| crystal | case | theory | remark | ¹⁷O C_Q [MHz] |
|---|---|---|---|---|
| amorphous InGaZnO4 (cooled at 3 K/ps) | O atom (bonded to 3 In at 2.05 to 2.17 Å), defect-free, quenched sample 1 | r2SCAN with semicore states | such values missed their lab check; a learned potential made the glass | 4.78 |